Calculated properties

| crystal | symmetry | case | method | remark | segregation energy per P atom from the bulk to the relaxed fracture surface (negative for an embrittler) [eV] | relaxed (W_sep − W_sep,pure)/W_sep,pure [%] | Griffith work of fracture after relaxation (both fracture surfaces together) [J/m²] |
|---|---|---|---|---|---|---|---|
| cubic Ge | Fd-3m | cleavage fracture on a (111) plane decorated with P_Ge substitutional defects, P coverage 1.79 atoms nm⁻² or 1 per 4 primitive 1×1 cells, no net cell charge, cleavage through a 2.46 Å interlayer gap | PBEsol on rescaled r2SCAN geometries | not checked against measurements; less certain, as the guest may lift the face's reconstruction | -0.89 | -12.1 | 1.87 |